{"formula": "RuAl (CsCl prototype), Σ5 (310)[001] symmetric tilt GB, W on Ru site", "case": "replacing the most tightly squeezed ruthenium atom, one solute atom for every 0.84 nm²", "xc": "DFT-r2SCAN", "remark": "not checked against measurements", "impurity segregation energy with respect to a substitutional lattice site in bulk RuAl (negative if bound) [eV]": 0.78}